Simulation summary

We ran DFT (PBEsol) on MgIn2Sn (space group Cmmm) (remark: doubtful: the cell and its end members may not have kept one structure) and found that its energy of mixing from In3Sn and Mg3Sn in the Cmmm structure is -26.34 meV/atom.